Computed values

NaDyS2 in R-3m, rhombohedral, -1% biaxial strain in the (11-20) plane
functional: MACE-MPA-0 (machine-learned potential)
remark: without LO-TO splitting
highest Γ-point phonon frequency: 265 cm-1

SrAu2Si2 in I4/mmm, tetragonal
functional: GGA-PBEsol
remark: doubtful; without LO-TO splitting
highest Γ-point phonon frequency: 383 cm-1

In7P2As4Sb in R3m, rhombohedral
functional: r²SCAN
remark: without LO-TO splitting
highest Γ-point phonon frequency: 318 cm-1

CuNb2Sb3 in P-4m2, +0.75% uniaxial strain along [001]
functional: PET-MAD-S 1.6 (machine-learned potential)
remark: without LO-TO splitting
highest Γ-point phonon frequency: 208 cm-1

Mg2CdZnTe4 in P-4m2, tetragonal, at 3 GPa
functional: GGA-PBEsol
remark: without LO-TO splitting
highest Γ-point phonon frequency: 309 cm-1

LuCuSn in P6_3mc, hexagonal
functional: GGA-PBEsol
remark: without LO-TO splitting
highest Γ-point phonon frequency: 196 cm-1

CdAlSbSe in R3m, rhombohedral, -3% biaxial strain in the (0001) plane, other dimensions held
functional: r²SCAN
remark: without LO-TO splitting
highest Γ-point phonon frequency: 362 cm-1

AgNi2Cu3 in P6/mmm, hexagonal
functional: HSE12s
remark: without LO-TO splitting
highest Γ-point phonon frequency: 335 cm-1

WRu2Zn in Fm-3m, cubic, at 10 GPa
functional: HSE
remark: without LO-TO splitting
highest Γ-point phonon frequency: 276 cm-1

In4GaP4Sb in Imm2, orthorhombic
functional: GGA-PBEsol
remark: without LO-TO splitting
highest Γ-point phonon frequency: 325 cm-1

Heusler ScCu2In in Fm-3m, cubic, -1% biaxial strain in the (001) plane
functional: GGA-PBEsol
remark: without LO-TO splitting
highest Γ-point phonon frequency: 242 cm-1

Sn5Ge4Si in Imm2, orthorhombic
functional: GGA-PBEsol
remark: without LO-TO splitting
highest Γ-point phonon frequency: 328 cm-1